DFT results

According to r2SCAN, Zr replacing Al next to a missing Al atom (Zr_Al–v_Al) in AlN (remark: at or just beyond a band edge in HSE06) has a charge-state transition level (-2/-3) referenced to the VBM of 5.33 eV.